YRu3AlSn (space group P63/mmc), +3.6% biaxial strain in the (0001) plane, other dimensions held; r2SCAN; electronic density of states near the Fermi level (within about 0.4 eV) 1.095 states/eV per atom; E_strained − E_unstrained 45.40 meV/atom; average of the two in-plane principal stresses (tension taken as positive) 10.18 GPa
SnMnAgTlCl₆ (space group #146); r2SCAN; cell volume per atom 26.7 A^3/atom
SrInGaO4 (space group Imma), on the lattice of BaInGaO4; evGW0@r2SCAN; theoretical E_gap 3.21 eV
Ni₄Y₃Si₄ (space group #71); HSE06; electronic density of states near the Fermi level (within about 0.4 eV) 0.356 states/eV per atom
MnAgI₄ (space group #5); LDA (remark: not the ground state); magnetization M 0.00 μB per atom
ZnAl2O4 spinel (space group Fd-3m), +1% uniaxial strain along [110]; PBEsol; E_strained − E_unstrained 0.738 meV/atom; uniaxial stress σ (positive in tension) 2.723 GPa
HgMg₃Se₂Te₂ (space group #38); PET-OMat-S (machine-learned potential); cell volume per atom 31.3 A^3/atom
Cs2LiCrBr6 (space group P-3m1), spins parallel; r2SCAN; max. atomic spin moment ms 2.936 Bohr magnetons